First-principles data

When a sheet of TiCl3 is calculated with HSE, the largest on-site spin moment is 0.921 μ_B.